DFT results

## cubic perovskite PbHfO$_{3}$
GGA-PBE results
crystal density: 9.96 g/cm^3
energy relative to competing phases: 46 meV/atom
cohesive energy per atom: 6.21 eV/atom